gaseous Ni(C2Me2)(CO)2⁺, doublet, cation of: (2-butyne)dicarbonylnickel; ωB97X-D3(BJ); shortest Ni-C distance (center to ligand): 1.950 Å; longest Ni-C distance (center to ligand): 2.110 Å; C-Ni-C angle: 102 degrees; C-Ni-C2Me2 angle: 129 degrees
gaseous NiCp2⁻, doublet, rearranged, anion of: bis(cyclopentadienyl)nickel; ωB97X-D3(BJ); shortest Ni-C distance: 2.060 Å
gaseous Ni(CO)2(NCMe)⁺, doublet, cation of: (acetonitrile)dicarbonylnickel; ωB97X-D3(BJ); shortest Ni-C distance (center to ligand): 1.916 Å; longest Ni-C distance (center to ligand): 1.943 Å; Ni-N distance: 1.942 Å; C-Ni-C angle: 102 degrees; smallest C-Ni-N angle: 107 degrees; largest C-Ni-N angle: 151 degrees
gaseous NiCp(allyl)⁺, doublet, rearranged, cation of: (allyl)(cyclopentadienyl)nickel; ωB97X-D3(BJ); shortest Ni-C distance: 2.126 Å
gaseous Ni(CO)3(py)⁻, doublet, anion of: tricarbonyl(pyridine)nickel; ωB97X-D3(BJ); shortest Ni-C distance (center to ligand): 1.793 Å; longest Ni-C distance (center to ligand): 1.805 Å; Ni-N distance: 2.027 Å; smallest C-Ni-C angle: 112 degrees; largest C-Ni-C angle: 113 degrees; smallest C-Ni-N angle: 105 degrees
gaseous Ni(MeCp)2, name: bis(methylcyclopentadienyl)nickel; ωB97X-D3(BJ); shortest Ni-C distance (center to ligand): 2.184 Å; longest Ni-C distance (center to ligand): 2.197 Å; MeCp-Ni-MeCp angle: 177 degrees
gaseous Ni(allyl)⁺, singlet, cation of: (allyl)nickel; ωB97X-D3(BJ); shortest Ni-C distance (center to ligand): 1.965 Å; longest Ni-C distance (center to ligand): 1.988 Å
gaseous Ni(C2Me2)(CO)3⁻, doublet, in loosely held pieces, anion of: (2-butyne)tricarbonylnickel; ωB97X-D3(BJ); shortest Ni-C distance: 1.772 Å